Calculated properties

At the r2SCAN meta-GGA level, Al6ZrSc2 [P6/mmm] (remark: metallic, and in good metals electrons carry most of the heat) shows an electronic thermal conductivity by Wiedemann Franz at 300 K of 51 W/(m K), a bulk over shear modulus of 1.26, a longitudinal sound speed of 7.61 km/s, a transverse sound speed of 4.73 km/s, a mean sound speed of 5.21 km/s, a Debye temperature of 591 K and a minimum lattice thermal conductivity of 1.4 W/(m K).